Calculated properties

the gas-phase dissociation ZnCl2(py) → ZnCl(py) + Cl, py: pyridine by B2GP-PLYP-D3(BJ)//ωB97X-D3(BJ) (remark: not checked against measurements) → BDE at 0 K 4.71 eV
AlN(10-10), with one NH2 on each top Al and one H on each top N, band of the antisymmetric C-H stretch of CH3 bonded to C (6 modes per cell) at the reacting site after the step N-H* + Hf(NEtMe)4 → N-Hf(NEtMe)3* + HNEtMe, 0.9 nm² cell by rev-vdW-DF2 (remark: the product may have lower forms) → mean length of the bonds involved in the stretch 1.102 Å